Calculated properties

GGA-PBEsol predicts that the band of the Si-H stretch of SiH2 bonded to two Si (the lower in wavenumber of 2 such; one mode per cell) at the reacting site before the step Cl* + H* → HCl(g) (with one atom from each of two neighbouring top atoms that aren't dimerised (SiH-Cl and SiH-H); each site atom also has an outer H) on Si(001)-2×1 with all other surface sites capped by H (slab model with a cell area of 2.4 nm²) (remark: not checked against measurements) has an IR intensity per cell with the field normal to the surface of 2.9 km/mol.